DFT results

A 2D form of Sn2GeMgO4 (+1.6% uniaxial strain along a shortest lattice vector, other dimensions held) was studied in r2SCAN+rVV10, where its orientationally averaged effective hole mass (harmonic average) equals 4.094 m0, its elastic strain energy equals 1.722 meV/atom and its σ2D (uniaxial, tensile positive) equals 0.974 N/m.